Calculated properties

We ran SCAN+rVV10 on LiFeCl4 (space group I-4) and found that its net magnetic moment is 0.8 μB/atom.